Formula, Symmetry, Functional, Cell volume per atom [Å³/atom]
NbAl, Fd-3m, GGA-PBEsol, 16.4
LaW2Si2C, P4/mmm, rVV10, 16.8